Calculated properties

When HBr(ads) → Br(ads) + H(ads) on the Mo/Si-terminated (110) surface of the tetragonal phase of MoSi2 is calculated with r2SCAN+rVV10//rev-vdW-DF2 (remark: not checked against measurements), the reaction energy E_rxn, non-interacting separate adsorbates is -1.27 eV. When the surface reaction Al(N(CH3)2)(C5H5)(ad) → Al(N(CH3)2)(ad) + C5H5(ad) on Al-terminated Ni2Al3 (10-11) is calculated with RPBE//rev-vdW-DF2 (remark: this method puts whole depositions too far uphill), the reaction energy E_rxn, non-interacting separate adsorbates is -0.30 eV. When tetragonal (P42/nmc) ZrO2 with La on 6.25% of the cation sites, Sc on 6.25% of the cation sites and compensating vacancies on 3.12% of the O sites (stress-free, one quasi-random Zr28La2Sc2O62 cell) is calculated with PBEsol (remark: not checked against measurements; the tetragonal cell is distorted, and is tetragonal only on average; the cell is held, and may deform if free; the atoms moved further after the cell was relaxed, which leaves some stress), the tr(ε∞)/3 is 5.46. We ran optB88-vdW on rev-vdW-DF2 geometries on an ordered monolayer of the amine C4H11N (R-NH2 → RNH2*, R = butyl) on Pt(111) (clean surface) (4.28 molecules/nm², 2 per cell) (remark: not checked against measurements) and found that its average reaction energy per adsorbate (uncoated surface and gas as reference, negative = favourable) is -1.39 eV. We ran r2SCAN ΔSCF on r2SCAN+rVV10 geometries on an O atom (in CHO; bonded to C, and to Si of the surface) of reacted HCOOH (split into OH (on Si) and CHO (on N and Si)) on pristine (0001) facet of β-phase Si3N4 (0.67 nm⁻² coverage) (remark: not checked against measurements; the surface is metastable, as it has a lower form; other products may be lower) and found that its O 1s BE shift, initial-state part (reference: O bonded to C in gas-phase HCOOH) is 2.35 eV. When the gas-phase reaction Ru(chd)(CO)2 + SiH3NHSiH3 → RuH(N(SiH3)2)(chd)(CO)2 (second reactant: a molecular model of an imide bridge; surface modeled: silicon nitride; chd: 1,3-cyclohexadiene) is calculated with ωB97M-V//ωB97X-D3(BJ) (remark: not checked against measurements; the new group bends back onto the metal, which a surface may not allow; a species has a lower, rearranged form; an atom bridges the metal and another atom in the product), the ΔHr(T = 298 K) is -33.1 kJ/mol, the reaction free energy ΔG at 100 °C and 1 bar is 36.9 kJ/mol, the reaction free energy ΔG at 200 °C and 1 bar is 55.8 kJ/mol, the reaction free energy ΔG at 300 °C and 1 bar is 74.5 kJ/mol and the reaction free energy ΔG at 400 °C and 1 bar is 93.1 kJ/mol. We ran r2SCAN on a Li atom occupying a Ga lattice site complexed with a S atom occupying a N lattice site in hexagonal GaN (charge -1, atom: Li with 3 N at 1.96 to 1.97 Å and 1 S at 2.22 Å, part of the defect) and found that its net Bader charge on Li in the ground state is 0.82 e. We ran HSE06 on r2SCAN geometries on V on Si's site at the C core of the 30° Shockley partial in SiC in F-43m (Burgers vector 1/6⟨112⟩, line along ⟨110⟩, glide plane (111), core structure: glide set, with its core atoms paired along the line, one defect per 12.3 Å of line) (remark: the same calculation in r2SCAN missed its lab check in Si) and found that its Eb to the dislocation (Eb > 0 attractive), EF − E_VBM = 0.53 eV is 0.40 eV and its Eb to the dislocation (Eb > 0 attractive), EF − E_VBM = 2.23 eV is 0.92 eV. We ran r2SCAN on Al_i diffusion in cubic Y2O3 (path: the lowest for long-range travel, charge +1) (remark: a rival form or path lies close; not checked against measurements) and found that its lowest eigenvalue of the saddle-point elastic dipole tensor relative to the orientation-averaged ground state (positive for lattice expansion) is -0.9 eV, its middle principal value of the elastic dipole difference between the transition state and the orientational average of the ground state, positive for expansion is 4.0 eV and its maximum eigenvalue of the elastic dipole difference P_saddle − ⟨Pgs⟩, with ⟨ ⟩ the average over orientations (positive = expansive) is 15.6 eV. We ran transition-state theory with Eckart tunneling on r2SCAN-D4//ωB97X-D3(BJ) on the gas-phase ligand exchange WBr5 + SiH2Cl2 → WHBr4 + SiHBrCl2 (remark: not checked against measurements; strong spin-orbit coupling is left out) and found that its log10 k_HPL at 100 °C (k in cm³/molecule/s) is -23.7, its log10 k_HPL at 200 °C (k in cm³/molecule/s) is -22.1, its log10 k_HPL at 300 °C (k in cm³/molecule/s) is -21.0 and its log10 k_HPL at 400 °C (k in cm³/molecule/s) is -20.2. We ran binary-encounter-Bethe (BEB) theory on G0W0 levels//ωB97X-D3(BJ) on gaseous AlH(NHMe) (name: hydrido(methylamido)aluminium) (remark: not checked against measurements) and found that its total EI cross section (8 eV) is 0.0171 Å², its total EI cross section (10 eV) is 0.500 Å², its total EI cross section (12 eV) is 1.16 Å², its total EI cross section (15 eV) is 2.39 Å², its total EI cross section (20 eV) is 4.67 Å² and its total EI cross section (30 eV) is 7.53 Å². When Ca on Al's site next to Si on Al's site in α-Al2O3 in R-3c (charge +1, spin 1/2, about C1 symmetry, nucleus: Al with 6 O at 1.85 to 1.99 Å, 1.87 Å from the atom with the most spin) is calculated with PBEsol on HSE06 geometries, the e²qQ/h of ²⁷Al is -1.43 MHz and the ∫(ρ↑ − ρ↓) dV over the atom's Voronoi cell is -0.003 electrons. We ran r2SCAN on a free-standing 1.73 nm thick (100) film of NbAs in I41md (10-layer slab) (remark: not checked against measurements; magnetic here, unlike the bulk, perhaps spuriously) and found that its E − E_bulk per atom at 0 K is 0.302 eV/atom and its (E − E_bulk)/A at 0 K (A the nominal surface area) is 2.36 J/m^2. We ran r2SCAN with HSE06 band edges on Ba on Pb's site in tetragonal PbTiO3 in P4mm and found that its single stable charge state of the dopant is 0.00 e. We ran HSE06 on a Lu atom occupying a Hf lattice site complexed with a Si atom occupying a Hf lattice site in monoclinic HfO2 (charge 0, spin 1/2, about C1 symmetry, nucleus: O with 3 Hf at 2.11 to 2.16 Å and 1 O at 2.12 Å, with the most spin) (remark: a lower, rearranged state exists) and found that its local p-channel spin population (PAW-sphere projection) is 0.418 electrons. When the reaction Ni(CO)4* → Ni(CO)3* + CO* on Ni-terminated δ-Ni2Si(100) (axes b < a < c) precovered with 4.8 I per nm² (1.05 nm² cell) is calculated with rev-vdW-DF2 (remark: this method missed its lab check on clean surfaces' barriers; the layer rearranges into a higher form than its reference, and a lower one may exist; it may split as it lands; the saddle has no imaginary mode on a rigid slab), the activation energy (Ea) relative to the adsorbed reactant state is 0.05 eV. When a C atom (in C4H10AlO; bonded to 3 H and Al) of the adsorbed product of the step AlMe2(OiPr) → AlMe(OiPr)* + Me* on adsorbate-free Al (111) facet (0.91 nm⁻² coverage) is calculated with PBEsol ΔSCF on r2SCAN+rVV10 geometries (remark: not checked against measurements; the product may have lower forms; the hole is probably overscreened in this small cell), the C 1s core-level shift vs. C bonded to 3 H and Al in gaseous AlMe2(OiPr) (adsorbate-free surface work function added) is -1.50 eV. We ran BEEF-vdW + harmonic transition-state theory on rescaled rev-vdW-DF2 geometries and vibrations on inward C diffusion at Mo(111) (θ_C = 1.9 atoms/nm², lowest surface minimum → lowest subsurface minimum ≤ 2.15 Å deep) (remark: the same calculation in rev-vdW-DF2 missed its lab check) and found that its lg(k/s⁻¹) at 200 °C is -12.4, its lg(k/s⁻¹) at 300 °C is -8.0 and its lg(k/s⁻¹) at 400 °C is -4.9. We ran r2SCAN on the (111) surface of ZnSe in F-43m (19.6 Å slab, with a stepped cut in a cell of 8.02 × 8.02 Å at 60°, on one of the slab's two faces, for the Se atom 0.06 Å below the outermost atom) (remark: may depend on the slab's thickness) and found that its net Bader charge is -0.72 e and its minimum Se-Zn distance is 2.349 Å. We ran rev-vdW-DF2//r2SCAN+rVV10 on the reaction GeH3SiH3(g) → GeH2SiH3* + H* (dissociative adsorption) at the two atoms of one dimer (bare Si and bare Si) on otherwise H-covered Si(001)-2×1 (2.36 nm² cell) (remark: not checked against measurements) and found that its initial-state adsorption energy ΔE_ads (negative if energetically favourable) is -0.51 eV and its energy change on forming the product from the separated reactants is -2.49 eV. When a Ga atom (bonded to 4 O; 3.88 Å from the defect) at an O vacancy with one H 2.6 Å away (charge -1; as H on metal; the missing O was bonded to 2 In and 2 Zn; the metals nearest to the vacant site are In at 1.6 Å, In at 1.9 Å, Zn at 2.6 Å, Zn at 2.7 Å and Zn at 2.9 Å) in amorphous In-Ga-Zn-O (In:Ga:Zn = 5:1:6) is calculated with HSE06 on r2SCAN geometries (remark: such values missed their lab check; a learned potential made the glass; it may ionize in a larger cell; metals trap two of the electrons, and in HSE06 such forms are almost never as stable as charge +1), the C_Q(⁷¹Ga) is 21.3 MHz. When an ordered monolayer of the alcohol C18H38O (R-OH → RO* + ½ H2, R = octadecyl) on Au(111) (clean surface) (4.58 molecules/nm², 1 per cell) is calculated with BEEF-vdW on rev-vdW-DF2 geometries (remark: this kind of calculation missed its lab check; such changes were mostly too negative; without the herringbone reconstruction), the ΔWF upon coating is -0.70 eV. When F_O in amorphous In-Ga-Zn-O (In:Ga:Zn = 10:1:1) is calculated with r2SCAN (remark: a learned potential made the glass; not checked against measurements), the site-to-site standard deviation of the oxygen vacancy filling energy (from ½F2, charge +2 → +1, EF at the conduction band minimum) is 0.34 eV. We ran rev-vdW-DF2//r2SCAN+rVV10 on the reaction S(g) → S(surface) on S-adsorbed Ag(111) (θ = 13.9 S/nm², initially adsorbate-free surface) (simulation cell with a 0.86 nm² cross-section parallel to the surface) (remark: r2SCAN+rVV10 missed its lab check; a rebuilt layer, which a real surface needn't reach) and found that its avg. reaction energy, zero to current coverage is -3.42 eV.